formula  space group  method  remark  energy of formation [eV/atom]
Cd2SnGeP4  P1  SG4  -  -0.01
Pb2Hg5SeTe6  R3m  MACE-MPA-0 (machine-learned potential)  -  -0.15
Hf5TaGeC3  P3m1  DFT (r2SCAN)  -  -0.63
Pt-Cu-In compound PtCu4In  P-6m2  DFT (r2SCAN)  doubtful: it includes the strain energy of another functional's geometry  0.00
Ga3AlNSb3  R3m  DFT (LDA)  doubtful: it includes the strain energy of another functional's geometry  -0.02
BaAgCuPb2  P4/nmm  DFT (r2SCAN)  -  -0.30
ScSb3Se4Te2  Cm  DFT (LDA)  doubtful: it includes the strain energy of another functional's geometry  -0.55
cobalt titanium telluride CoTi2Te4  C2/m  N12  -  -0.60